Simulation summary

anatase titania (I41/amd, tetragonal), copper dopant on a titanium site, charge +1, spin 2, about Cs symmetry, nucleus: Ti with 6 O at 1.84 to 2.28 Å, 3.32 Å from the atom with the most spin by HSE06 (remark: hardly checked against measurements for such a metal; a lower, rearranged state exists) → A_iso(⁴⁷Ti) 1.74 MHz, axial component of the ⁴⁷Ti hyperfine tensor, (A∥ − a_iso)/2 0.07 MHz